[DFT-HSE06] 4H-SiC [P63mc], Ti on Si's site next to interstitial C, 4H polytype, charge +1, spin 1/2, on the quasi-cubic site of Si, about Cs symmetry, nucleus: Ti with 6 C at 1.98 to 2.59 Å, part of the defect, 2.31 Å from the atom with the most spin (remark: this charge is never the stable one): atomic spin population (Voronoi partitioning) = 0.290 electrons, atomic s spin population ρs (PAW sphere) = 0.001 electrons, site-projected net spin of p character (PAW sphere) = 0.004 electrons, d-orbital spin population in the atom's PAW sphere = 0.276 electrons
[RPBE on r²SCAN geometries] α-quartz SiO2(0001) with 9.7 geminal silanols per nm² after 6.3 OH per nm² were exchanged for Cl, one impact of a neutral 25 eV Ar atom, normal incidence, aimed 0.1 Å from the highest Si atom, on a line passing 1.97 Å from Cl 2.7 Å above the top and 1.32 Å from H 1.7 Å above the top, slab at 0 K (remark: not checked against measurements; one trajectory, not a mean; too near zero to tell its sign): ΔE from the pre-impact slab and free projectile to the relaxed slab and everything that left it, at rest = 0.04 eV
[LDA on r²SCAN+rVV10 geometries] unsupported (-111) nanosheet comprising 6 cationic layers of m-HfO2 (P21/c), with 2 H2O taken up on each face, doped with 1 Ti for Hf per 44 Å² cell, dopants in the outermost cation layer (remark: not checked against measurements; sensitive to the arrangement of H): change in E_vac(dopant side) − E_vac(far side) due to doping = 0.14 eV
[HSE06 on r²SCAN+rVV10 geometries] polar orthorhombic (Pca21) ZrO2 with Ti on 12.5% of the cation sites, clamped to the polar phase's (111) plane at 0% biaxial strain, in its own lowest orientation, one quasi-random Zr28Ti4O64 cell (remark: not checked against measurements): computed band gap Eg (counting any defect levels) = 4.61 eV
[r²SCAN+rVV10] N2O on clean GaAs(110), molecular adsorption, coverage 0.74 nm⁻² (remark: at best metastable, as a reacted form is lower in r2SCAN+rVV10): surface distortion energy = 0.02 eV, distortion energy of the adsorbate, E_dist,ads = 0.00 eV, interaction energy between the distorted adsorbate and distorted surface = -0.35 eV, nonlocal correlation contribution to the adsorption energy (dispersion) = -0.14 eV, change in zero-point energy upon adsorption = 0.02 eV, highest harmonic wavenumber of the adsorbate = 2370 cm⁻¹
[HSE06 (partly with r²SCAN force constants) + T-matrix] wurtzite ZnO [P63mc], Pb on Zn's site, neutral (remark: not checked against measurements): ν_res, lowest resonant scattering frequency of phonons, sharp or broad, from phase shifts = 1.4 THz
[DD-r²SCAN + one-dimensional multiphonon theory with HSE06 coupling] wurtzite aluminium nitride [P63mc], Mg–H complex (Mg_Al–H_i), net magnetization 0 μB (q = 0), 1 μB (q = -1), metastable geometry for q = -1 (remark: one charge is never the lowest (negative U); one vibration describes it poorly; such values missed their lab check badly, and real capture can be far faster): direct non-radiative multiphonon capture cross-section for electrons at 300 K, defect initially in charge state 0 = 5.3e-17 cm²
[DFT-HSE06] a Si dangling bond (backed by three O) near the interface of SiO2 on Si0.75Ge0.25(110) strained to Si, 4.3 Å into the amorphous SiO2 from interface 2, total charge 0, reaction: Si• + H2S → Si-SH + H (remark: one path at one site in one model; the bonds that change differ from those named; only one step of a longer route, starting from an intermediate; not checked against measurements): relative energy of the transition state (zero: separated neutral dangling bond and H2S gas molecule) = 0.96 eV, energy change from the isolated neutral dangling bond and gaseous H2S to the final state = 0.53 eV
[HSE06 on r²SCAN geometries] amorphous InGaZnO4 with a low mass density of 4.75 g cm⁻³, O atom (bonded to 3 In and 1 Zn; to 1 In, 1 Ga and 1 Zn without the defect; 3.32 Å from the defect) at interstitial H (charge -1; as a hydroxyl; nearest metals Zn at 2.6 Å, Zn at 2.7 Å, In at 3.0 Å, Ga at 3.5 Å and In at 3.8 Å) (remark: such values missed their lab check; a learned potential made the glass; the structure isn't a minimum in HSE06; metals trap two of the electrons, and in HSE06 such forms are almost never as stable as charge +1; includes a lasting rearrangement of the glass): electric quadrupole coupling constant C_Q of the O-17 nucleus = 1.65 MHz
[r²SCAN on HSE06 geometries] hafnium(IV) silicate [I41/amd], Co-for-Hf substitution (Co_Hf), charge +1, spin 3, about C1 symmetry, nucleus: O with 1 Si at 1.63 Å, 1 Co at 1.97 Å and 1 Hf at 2.25 Å, 1.97 Å from the atom with the most spin (remark: a lower, rearranged state exists; the ground state is unsure; the sign means little, as η is near 1): quadrupolar coupling constant χ of oxygen-17 = -2.72 MHz
[DFT-r2SCAN] amorphous InGaZnO_x (In/Ga/Zn molar ratio 1/1/2), O atom (neighbours Ga at 1.89 Å (which has 4 O), Zn at 2.01 Å (4 O), Zn at 2.02 Å (4 O), Zn at 2.20 Å (4 O); 2.74 Å from the defect) at an O vacancy holding two H (charge 0; as two H on metals; the missing O was bonded to 1 In, 1 Ga and 2 Zn; nearest metals In at 2.1 Å, Zn at 2.1 Å, Zn at 2.1 Å, Ga at 2.5 Å and Zn at 3.4 Å) (remark: not checked against measurements; a learned potential made the glass; with the core hole its sign may differ): O 1s binding energy shift in the initial-state approximation, relative to the O mean in the pristine film = 0.33 eV, ΔEB(O 1s, initial state) with respect to the same site in the defect-free cell = 0.57 eV
[LAK on r²SCAN geometries] amorphous InGaZnO_x (In/Ga/Zn molar ratio 1/4/1), O atom (bonded to 3 Ga; 2.90 Å from the defect) at interstitial H (charge -1; as a hydroxyl; nearest metals Ga at 2.5 Å, Zn at 2.5 Å, Ga at 2.5 Å, Ga at 2.5 Å and Ga at 2.7 Å) (remark: such values missed their lab check; a learned potential made the glass; metals trap two of the electrons, and in HSE06 such forms are almost never as stable as charge +1; includes a lasting rearrangement of the glass): electric quadrupole coupling constant C_Q of the O-17 nucleus = -3.49 MHz
[DFT-r2SCAN] tetragonal (P42/nmc) ZrO2 with Gd on 12.5% of the cation sites and compensating vacancies on 3.12% of the O sites, clamped to the polar phase's (001) plane at +2% biaxial strain, in its own lowest orientation, one quasi-random Zr28Gd4O62 cell (remark: not checked against measurements; the tetragonal cell is distorted, and is tetragonal only on average): mean high-frequency relative permittivity = 4.67
[PBE0-D3(BJ)/SMD//B3LYP-D4] H3PO4-assisted hydrolysis of the Si–Si bond in the silicon cluster model SiH2F-SiH3 in aqueous solution, 3 additional explicit water molecules, 1 M etchant, associative pathway, not the lowest path found (remark: this method missed its lab check): ΔG‡ at 25 °C (maximum rise in G from the reactants or any prior minimum) = 101.7 kJ/mol
[transition-state theory on rev-vdW-DF2//r²SCAN+rVV10] Si(111), with one Cl on each top Si atom, etch step Cl(g) → Cl (on the site's own Si), with the surface's Si-Si and Si-Si (the named bond) parted, and Si-Cl formed (the first reaction of Cl• near the Si-Si back bond of (*Si)2SiCl2; once the site has reacted with 1 Cl2), 1.15 nm² cell (remark: r2SCAN+rVV10 missed its lab check on barriers; an adsorbed atom starts beneath the surface; another bond may react more easily; includes the strain of a crowded layer; semilocal DFT tends to lower or remove radicals' barriers): log10 of the kinetic constant in s⁻¹ for the adsorbed molecule passing over the barrier at 25 °C = 9.3, log10 of the kinetic constant in s⁻¹ for the adsorbed molecule passing over the barrier at 250 °C = 10.5, log10 of the kinetic constant in s⁻¹ for the adsorbed molecule passing over the barrier at 600 °C = 11.2
[ωB97M-V/C-PCM//B3LYP-D4] Si–N bond cleavage in the silicon oxynitride cluster model Si(OSiH3)2(NH2)-NHSiH3 by H2PO4⁻ in aqueous solution, explicit solvation by 3 further H2O, 1 mol dm⁻³ etchant, by an associative mechanism (remark: this method missed its lab check; probably overstates the barrier, as another protonated group would leave first; ωB97M-V's Si-N barriers are far below those from measured etch rates): ΔG‡ at 25 °C (maximum rise in G from the reactants or any prior minimum) = 46.5 kJ/mol, log₁₀(k_TST/s⁻¹) per bond (25 °C, [etchant] = 1 M) = 4.7